First-principles data

With r²SCAN+rVV10, we obtain for CdFeO2 [P4/mmm, No. 123] a D(E) averaged from about 0.2 eV below to about 0.2 eV above E_F of 0.338 states/eV per atom, a mean carrier speed at the Fermi energy of 3.630 10⁵ m/s, a spin polarization near the Fermi level of -62.90 % and a largest atomic spin magnetic moment of 3.506 Bohr magnetons.

With PW91, we obtain for hexagonal B2Nb a D(E) averaged from about 0.2 eV below to about 0.2 eV above E_F of 0.339 states/eV per atom and a mean carrier speed at the Fermi energy of 8.238 10⁵ m/s.